Task: estimate the LC-ωPBE-D3(BJ)/SMD//B3LYP-D4 result for the aqueous cleavage of the Si-N bond of SiH(NH2)2-NHSiH3 (a cluster model of hydrogen-rich nitride or polysilazane) by F⁻ (3 extra explicit H2O, [etchant] = 1 M, associative pathway) (remark: this method missed its lab check; the change with temperature is unreliable; ωB97M-V's Si-N barriers are far below those from measured etch rates).
Answer: log10 of the Eyring rate per bond in s⁻¹ (80 °C, 1 mol/L of etchant) -0.3

Q: What does harmonic transition-state theory on r2SCAN+rVV10//rev-vdW-DF2 give for the reaction SiHN(CH3)2* → N(CH3)2* + SiH* on Co/Si-terminated CoSi(100) (remark: the same calculation in rev-vdW-DF2 missed its lab check on barriers; the slab's lower magnetic state isn't used)?
A: The log10 of the forward rate constant in s⁻¹ (200 °C) is 2.7, the log10 of the forward rate constant in s⁻¹ (300 °C) is 4.6, the log10 of the forward rate constant in s⁻¹ (400 °C) is 5.9 and the log10 of the backward rate constant in s⁻¹ (300 °C, per site at unit coverages) is 6.3.

Task: estimate the rev-vdW-DF2 result for the band of the bend of OH bonded to Si (mixed with the Si-O stretch of OH bonded to Si; 3 modes per cell) at the reacting site after the step O-H* + HfBr4 → O-HfBr3* + HBr on α-cristobalite SiO2(101) with a single-silanol density of 4.9 nm⁻² (cell covering 1.6 square nanometres) (remark: not checked against measurements; the product may have lower forms; less sure, as it couples to atoms that were held).
Answer: infrared intensity (per cell, field normal to the surface) 110 km/mol

Q: What does r2SCAN+rVV10 give for defect-pyrochlore KTaO3 (stress-free) (remark: not checked against measurements; the defect-pyrochlore cell's phonons weren't tested)?
A: The energy relative to the perovskite phase is 339.4 meV per formula unit.

Task: estimate the r2SCAN+rVV10//rev-vdW-DF2 result for the dissociation of adsorbed AlF3 into adsorbed AlF2 and F on the Al/Ni-terminated NiAl(110) surface (remark: the same calculation in rev-vdW-DF2 missed its lab check; no saddle was found on the path; the top lies below the separated reactants or products).
Answer: energy of the proposed path's top above the adsorbed reactant 0.76 eV and energy of the proposed path's top relative to the gas-phase reactant -1.44 eV

Task: estimate the DFT (PBEsol) result for face-centered cubic potassium (DFT-r2SCAN optimised crystal structure).
Answer: product ρλ of resistivity and mean free path (constant mean free path) 23.0 ×10⁻¹⁶ Ω m²

Q: What does RPBE//rev-vdW-DF2 give for CO adsorbed on Mo/N-terminated β-Mo2N(001) (remark: the same calculation in rev-vdW-DF2 missed its lab check)?
A: The adsorption energy (negative if bound) is -1.38 eV and the formation energy (against CH4(g), H2O(g) and H2(g)) is 1.34 eV.

Q: What does scalar-relativistic LDA give for an isolated system of one neutral krypton atom and one neutral silver atom (lowest state found, head-on (180° c.m. scattering), c.m. energies) (remark: not checked against measurements)?
A: The distance of closest approach (at 1000 eV) is 0.663 Å and the distance of closest approach (at 3000 eV) is 0.4702 Å.